* ordered Rb0.5Na0.5HO in Pm, -3% uniaxial strain along [001], other dimensions held: PBEsol mean distance to the nearest neighbour 1.471 Å, shortest distance from Rb to its first shell of neighbours 2.733 Å, longest distance from Rb to its first shell of neighbours 3.393 Å
* AlB5N6 in R32, +2% biaxial strain in the (0001) plane, other dimensions held: PBE+D3(BJ) mean distance to the nearest neighbour 1.516 Å, shortest distance from Al to its first shell of neighbours 1.764 Å, longest distance from Al to its first shell of neighbours 1.764 Å
* TiSi2O6 in C2, +1.6% uniaxial strain along [010], other dimensions held: PBEsol mean distance to the nearest neighbour 1.647 Å, shortest distance from Ti to its first shell of neighbours 1.801 Å, longest distance from Ti to its first shell of neighbours 1.806 Å
* NbVC in P3m1, +4.5% biaxial strain in the (11-20) plane, other dimensions held: PBEsol mean distance to the nearest neighbour 2.098 Å, shortest distance from C to its first shell of neighbours 2.051 Å, longest distance from C to its first shell of neighbours 2.232 Å
* WMoO6 in Imma, +1.8% shear strain between [010] and [001]: r2SCAN mean distance to the nearest neighbour 1.812 Å, shortest distance from Mo to its first shell of neighbours 1.719 Å, longest distance from Mo to its first shell of neighbours 1.897 Å
* IrO2 (iridium dioxide), sheet: r2SCAN mean distance to the nearest neighbour 2.020 Å, height between the outermost atoms 1.809 Å, lattice constant a 3.128 Å, mean distance from the Ir site to its 6 nearest neighbours 2.020 Å
* PdFe2 in Fmmm, on the lattice of MnFe2: PBE mean distance to the nearest neighbour 2.357 Å, mean distance from the Pd site to its 8 nearest neighbours 2.474 Å
* ZrTiSi2 in Pmc21, +1% uniaxial strain along [001], other dimensions held: PBEsol mean distance to the nearest neighbour 2.534 Å, shortest distance from Si to its first shell of neighbours 2.424 Å, longest distance from Si to its first shell of neighbours 2.870 Å
* BaO2 (barium peroxide) in I4/mmm, on the lattice of SrO2: PBE mean distance to the nearest neighbour 1.869 Å, mean distance from the Ba site to its 10 nearest neighbours 2.638 Å
* WTiS3Se in P3m1, on the lattice of WZrS3Se: rev-vdW-DF2 mean distance to the nearest neighbour 2.473 Å, mean distance from the Ti site to its 6 nearest neighbours 2.446 Å
* WMoTe4 in P21/m, +1.5% shear strain between [100] and [010]: PBE+D3(BJ) mean distance to the nearest neighbour 2.735 Å, shortest distance from Mo to its first shell of neighbours 2.701 Å, longest distance from Mo to its first shell of neighbours 2.899 Å
* SnHfO4 in Pnc2, on the lattice of SnGeO4: PBEsol mean distance to the nearest neighbour 1.961 Å, mean distance from the Hf site to its 6 nearest neighbours 2.029 Å
* La2YTi3O9 in P4/mmm, on the lattice of La2YAl3O9: r2SCAN mean distance to the nearest neighbour 2.023 Å, mean distance from the Ti site to its 6 nearest neighbours 1.877 Å
* AlTaO4 in C2/m, +1.5% biaxial strain in the (001) plane, other dimensions held: PBE mean distance to the nearest neighbour 1.899 Å, shortest distance from O to its first shell of neighbours 1.827 Å, longest distance from O to its first shell of neighbours 2.179 Å
* Ag6STeBr2 in C2, on the lattice of Ag6STeI2: PBE mean distance to the nearest neighbour 2.676 Å, mean distance from the Br site to its 4 nearest neighbours 2.925 Å
* GeTe, sheet: PBEsol mean distance to the nearest neighbour 2.699 Å, height between the outermost atoms 3.038 Å, lattice constant a 4.175 Å, lattice constant b 4.229 Å, mean distance from the Te site to its 3 nearest neighbours 2.812 Å
* ordered Sn0.2Si0.8C in R3m, +1% biaxial strain in the (0001) plane, other dimensions held: PBE mean distance to the nearest neighbour 1.918 Å, shortest distance from Si to its first shell of neighbours 1.857 Å, longest distance from Si to its first shell of neighbours 1.963 Å
* GeSb2Se4, sheet: PBE mean distance to the nearest neighbour 2.791 Å, height between the outermost atoms 10.58 Å, lattice constant a 4.016 Å, mean distance from the Se site to its first shell of neighbours 2.924 Å
* CaCu5-type LaNi5 in P6/mmm, +3% biaxial strain in the (11-20) plane, other dimensions held: PBEsol mean distance to the nearest neighbour 2.537 Å, shortest distance from Ni to its first shell of neighbours 2.457 Å, longest distance from Ni to its first shell of neighbours 2.513 Å
* ordered In0.5Ga1.5O3 in Cm, on the lattice of InAl3O6: PBEsol mean distance to the nearest neighbour 1.893 Å, mean distance from the Ga site to its first shell of neighbours 1.958 Å
* SiC in P3m1, +2.4% biaxial strain in the (10-10) plane, other dimensions held: PBEsol mean distance to the nearest neighbour 1.901 Å, shortest distance from C to its first shell of neighbours 1.899 Å, longest distance from C to its first shell of neighbours 1.934 Å
* CdSnSeTe in P3m1, on the lattice of CdZnSeTe: PBE mean distance to the nearest neighbour 2.597 Å, mean distance from the Sn site to its 4 nearest neighbours 2.722 Å
* K2TaBiO6 in Pm, on the lattice of K2TaNbO6: r2SCAN mean distance to the nearest neighbour 2.145 Å, mean distance from the Bi site to its 6 nearest neighbours 2.023 Å
* ordered Hf0.5Zr0.5O2 in P-4m2, +3% biaxial strain in the (100) plane, other dimensions held: r2SCAN mean distance to the nearest neighbour 2.066 Å, shortest distance from Zr to its first shell of neighbours 2.059 Å, longest distance from Zr to its first shell of neighbours 2.091 Å
* ordered Zr0.5Ti0.5Si0.5Ge0.5 in Pm, +1.5% biaxial strain in the (001) plane, other dimensions held: PBEsol mean distance to the nearest neighbour 2.609 Å, shortest distance from Zr to its first shell of neighbours 2.690 Å, longest distance from Zr to its first shell of neighbours 2.929 Å
* ZnAl2 in P-3m1, -3% biaxial strain in the (0001) plane, other dimensions held: PBE mean distance to the nearest neighbour 2.741 Å, shortest distance from Zn to its first shell of neighbours 2.741 Å
* BiSbTe3 in R3m, -4.5% uniaxial strain along [11-20], other dimensions held: PBE+D3(BJ) mean distance to the nearest neighbour 3.019 Å, shortest distance from Te to its first shell of neighbours 2.965 Å, longest distance from Te to its first shell of neighbours 3.225 Å
* ordered In0.25Ga0.75Te in P3m1, on the lattice of InGa3Se4: r2SCAN+D3(BJ) mean distance to the nearest neighbour 2.519 Å, mean distance from the Te site to its 3 nearest neighbours 2.609 Å
* NbRu in P-6m2, on the lattice of MoRu: PBEsol mean distance to the nearest neighbour 2.710 Å, mean distance from the Nb site to its 12 nearest neighbours 2.725 Å
* Pt3Pd3GeSi2 in Amm2, +2.4% biaxial strain in the (001) plane, other dimensions held: PBEsol mean distance to the nearest neighbour 2.481 Å, shortest distance from Pd to its first shell of neighbours 2.405 Å, longest distance from Pd to its first shell of neighbours 2.872 Å
* SnSi7 in P-43m, on the lattice of GeSi7: r2SCAN mean distance to the nearest neighbour 2.349 Å, mean distance from the Sn site to its 4 nearest neighbours 2.482 Å
* MgZnO2 in P4/mmm, -2.4% uniaxial strain along [110], other dimensions held: PBE mean distance to the nearest neighbour 2.098 Å, shortest distance from Zn to its first shell of neighbours 2.098 Å, longest distance from Zn to its first shell of neighbours 2.150 Å